DFT results

CoGa2Se3 (P3m1, trigonal) | r2SCAN+rVV10 | volume: 23 Å3/atom
YMn4C4 (I4/m), (110) surface | r²SCAN | work function φ: 1.8 eV